Calculated properties

| Compound | Symmetry | Case | Theory | Remark | Result |
|---|---|---|---|---|---|
| YInN2 | P4/mmm | - | PBEsol | - | bulk modulus 166 GPa |
| monoclinic MnMoSi2 | P21, no. 4 | on the lattice of MnMoGe2 | revPBE | - | electronic DOS in a window of about ±0.2 eV centered on the Fermi energy 0.568 states/eV per atom; spin polarisation of the electronic states near the Fermi level -5.37 %; largest local magnetic moment (spin contribution) 2.567 μB |
| tetragonal TiSiO4 | P-421m, no. 113 | - | MACE-MPA-0 (machine-learned potential) | - | V/N 9 Å3/atom |
| Al2NP | P3m1 | +2% biaxial strain in the (0001) plane | B3LYP | - | calculated energy band gap 1.1 eV |
| ferroelectric orthorhombic HfO2 | - | +2.4% biaxial strain in the (001) plane, other dimensions held | PBEsol | - | average nearest-neighbour interatomic distance 2.071 Å; shortest Hf–X distance (X in the first shell) 2.050 Å; distance from hafnium to the furthest atom in its first coordination sphere 2.335 Å |
| GaSn11 | Cm | -0.8% biaxial strain in the (001) plane | PBEsol | - | unit-cell edge length a 18.04 Å; cell parameter along the b axis 5.560 Å; lattice parameter c 6.279 Å; D_calc 7.350 g/cc; average nearest-neighbour interatomic distance 2.957 Å; shortest Ga–X distance (X in the first shell) 2.810 Å |
| trigonal GaB2PAs2 | P3m1, no. 156 | - | LDA | - | m_h* (harmonic average over directions) 0.251 m_e |
| orthorhombic ordered Sn0.5Ge0.5Se | Pmc21, no. 26 | -4.5% uniaxial strain along [100], other dimensions held | rVV10 | - | energy difference ΔE with respect to the unstrained lattice 12.82 meV per atom; tension-positive uniaxial stress -3.552 GPa |
| WC-type VN | P-6m2 | - | LDA | - | DOS at E_F 0.148 states/eV per atom |
| ZrSnS4 | - | sheet | PET-MAD-S 1.6+D3(BJ) (machine-learned potential) | without LO-TO splitting | maximum zone-center phonon frequency (no LO-TO splitting) 355 cm^-1 |
| In7AlP3Sb5 | P3m1 | +0.8% biaxial strain in the (0001) plane | PBEsol | - | V/N 30 Å3/atom |
| orthorhombic Ga2AlPSb2 | Imm2, no. 44 | - | PBE | - | formation enthalpy -0.2 eV/atom |
| Tb3Al | Pm-3m | - | rSCAN | - | magnetic moment per atom 4.9 Bohr magnetons per atom |
| orthorhombic NiNbSi2 | Pmmm, no. 47 | - | MACE-MPA-0 (machine-learned potential) | doubtful: it relaxed to a cell whose proportions differ from the given one's by over 8% | formation enthalpy -0.4 eV/atom |
| MgCoO2 | Pmn21 | +2% biaxial strain in the (010) plane | LAK | - | magnetic moment per atom 0.8 Bohr magnetons per atom |
| trigonal SnSi2 | P-3m1, no. 164 | - | GFN1-xTB (tight binding) | - | V/N 25 Å3/atom |